Calculated properties

hexagonal Ru(10-11)/cubic TlCl(110); r²SCAN+rVV10 with HSE06 band edges (remark: this method failed a lab check: a barrier's change between two metals on one substrate); electron barrier 0.501 eV; hole barrier 1.76 eV
tetragonal Ti5Si4(001)/tetragonal AgInTe2(001); r²SCAN+rVV10 with HSE06 band edges (remark: this method failed a lab check: a barrier's change between two metals on one substrate); electron barrier 0.276 eV; hole barrier 0.521 eV
hexagonal Hf(10-10)/orthorhombic AlGaN2(110) [wurtzite (10-10)], coincidence cell 2; r²SCAN+rVV10 with HSE06 band edges (remark: this method failed a lab check: a barrier's change between two metals on one substrate); electron barrier 1.79 eV; hole barrier 2.60 eV
monolayer α-In2Se3 (tetrahedral In down) on WSi2(110); r²SCAN+rVV10 with HSE06 band edges (remark: the sheet didn't stay whole; this method failed a lab check: a barrier's change between two contacts, against spectra); electron barrier -0.0952 eV; hole barrier 1.63 eV
orthorhombic Co2Si(101)/cubic CuI(111)A, coincidence cell 2; r²SCAN+rVV10 with HSE06 band edges (remark: this method failed a lab check: a barrier's change between two metals on one substrate); electron barrier 1.44 eV; hole barrier 1.11 eV
Sb on In2AsP(001); r²SCAN with HSE06 band edges (remark: this method failed a lab check: a barrier's change between two contacts on one III–V crystal; this method failed a lab check: a barrier's change between two nitrides or other such compounds on Si or Ge); electron barrier 0.152 eV; hole barrier 0.599 eV
hexagonal Ti3Al(0001)/orthorhombic ScAlN2(100) [wurtzite (11-20)]; r²SCAN+rVV10 with HSE06 band edges (remark: this method failed a lab check: a barrier's change between two metals on one substrate); electron barrier 1.31 eV; hole barrier 2.90 eV
tetragonal In(101)/orthorhombic Zn2SnO4(010) [spinel (110)]; r²SCAN+rVV10 with HSE06 band edges (remark: this method failed a lab check: a barrier's change between two metals on one substrate); electron barrier 0.426 eV; hole barrier 2.39 eV